DFT results

exchange reaction WCl5(g) + AlI3(g) → WCl4I(g) + AlClI2(g)
functional: r2SCAN-D4//ωB97X-D3(BJ)
remark: not checked against measurements; strong spin-orbit coupling is left out
Δ_rH(298 K): -13.3 kJ/mol

wurtzite Ga0.75Sc0.25N with Lu on 16.7% of the cation sites, stress-free, one quasi-random Ga28Sc12Lu8N48 cell, uniform polarization reversal through the layered hexagonal structure
functional: r2SCAN+rVV10
cell volume per cation at the saddle point: 24.56 Å³
lattice parameter ratio c/a of the transition-state structure: 1.309
calculated E_gap (at the transition state): 1.71 eV

In-Ga-Zn oxide (amorphous, 2:1:2 metal atomic ratio), metal with the most spin at an O vacancy (charge +1)
functional: HSE06 on r2SCAN geometries
remark: not checked against measurements; a learned potential made the glass; this method's Ga and In couplings were 30 to 70% too small in two measured radicals; the isotropic part lacks core polarization; such forms are almost never the stable ones; some sites may ionize in a larger cell; some sites aren't minima in HSE06
isotropic ⁶⁹Ga hyperfine coupling (mean over 12 sites where that is Ga): 1495 MHz
isotropic ⁶⁹Ga hyperfine coupling (lowest of 12 sites where that is Ga): 618 MHz
isotropic ⁶⁹Ga hyperfine coupling (highest of 12 sites where that is Ga): 2798 MHz
scatter (1σ) of the isotropic ⁶⁹Ga hyperfine coupling (over 12 sites where that is Ga): 748 MHz

gaseous InMePh, name: methyl(phenyl)indium
functional: ωB97M-V//ωB97X-D3(BJ)
energy of the relaxed cation relative to the cation at the neutral geometry: -1.13 eV
ΔE for anion relaxation from the neutral equilibrium structure: -0.42 eV

low-cristobalite SiO2(101) with 4.9 single silanol groups per square nanometre, reaction O-SiMe2(NMe2)* + H → O-SiMe2(NMeCH2)* + H2 (hydrogen abstraction by a radical; following O-H* + SiMe2(NMe2)2 → O-SiMe2(NMe2)* + HNMe2; the grafted Si is bonded to one O of the surface), lateral cell area of 1.63 nm²
functional: ωB97M-V//r2SCAN+rVV10
remark: not checked against measurements
barrier height referenced to the adsorbed state: 0.19 eV
transition-state energy relative to the separated reactants: 0.32 eV
ΔE‡_rev (adsorbed products): 0.69 eV
ΔE‡_overall, largest rise from any state to a subsequent one, desorption step included: 0.32 eV

amorphous Si3N4 surface with 4.3 NH2 nm⁻² and 4.3 NH nm⁻², reaction [C2F3O2]* + Ru(tmm)(CO)3 → [C2F3O2]Ru(tmm)(CO)2* + CO (Ru(tmm)(CO)3 = tricarbonyl(trimethylenemethane)ruthenium) at a full inhibitor layer of CF3COOH (bound by CF3COOH + NH2* → C2O2F3* + NH3; 3.4 per nm²), slab cell with a surface area of 1.16 nm²
functional: r2SCAN+rVV10
remark: not checked against measurements; an unconfirmed saddle; its edge-sharing tetrahedra may be unusually reactive; one patch of a glass that a learned potential made; the slab has a lower form
transition-state energy relative to the separated reactants: 1.21 eV
surface reaction barrier starting from the adsorbed state: 1.82 eV

SiH3SiH2SiH2* → SiH3SiH2* + SiH2* over the Si-terminated (011) facet of PtSi (b < a < c)
functional: optB88-vdW//rev-vdW-DF2
remark: the same calculation in rev-vdW-DF2 missed its lab check
energy barrier for the surface reaction from the adsorbed initial state: 0.70 eV

the reaction Co(tmeda)Cl2* → Co(CH3N(CH3)CH2CHN(CH3)CH3)Cl2* + H* on Al/Co-terminated CoAl(110), tmeda: tetramethylethylenediamine
functional: rev-vdW-DF2
remark: this method puts whole depositions too far uphill
ΔE_r (each adsorbed species calculated separately): -0.59 eV

5-layer stack of BN in Ab Ca Ab Ba Ac stacking, stacking written from the bottom layer up, anion sites capitalized
functional: HSE06 on r2SCAN+rVV10 geometries
remark: not checked against measurements
valence band edge vs. the vacuum level above the top surface (at 0.95 of the way along Γ→K): -6.435 eV
contribution of layer 1 from the bottom to the valence band maximum: 16 %
contribution of layer 2 from the bottom to the valence band maximum: 75 %
contribution of layer 3 from the bottom to the valence band maximum: 8 %
contribution of layer 4 from the bottom to the valence band maximum: 1 %
contribution of layer 5 from the bottom to the valence band maximum: 0.00 %

8-cation-layer α-Al2O3(01-12) slab (corundum, R-3c) in vacuum, Miller indices referred to a 4.8 × 4.8 × 13.0 Å cell, 1 HF adsorbed per 24 Å² surface cell on each side
functional: r2SCAN on r2SCAN+rVV10 geometries
remark: not checked against measurements; sensitive to the arrangement of H
magnitude of the vacuum-level step across the film: 0.00 eV

clean Si(001)-(2×1) under +3.0% biaxial strain, reaction Ge2H6(g) → GeH3* + GeH3* (dissociative adsorption; the two halves go to facing atoms of two dimer rows) at whichever two nearby dimer atoms give the lowest path (bare Si and bare Si), lateral cell area of 2.51 nm²
functional: HSE06-D3(BJ)//r2SCAN+rVV10
remark: not checked against measurements
adsorption energy before reaction (negative if bound): -0.90 eV
energy change from the separated reactants to the product, at the best site located: -2.75 eV

CH2CHCH2 dissociation into CH2CH and CH2 on the Ni-terminated (100) surface of δ-Ni2Si (lattice axes b < a < c)
functional: harmonic transition-state theory on RPBE//rev-vdW-DF2
log10(k_f/s⁻¹) at 200 °C: -1.1
log10(k_f/s⁻¹) at 300 °C: 1.3
log10(k_f/s⁻¹) at 400 °C: 2.9
log10 of the reverse rate constant in s⁻¹ at 300 °C, per site at unit coverages: 9.0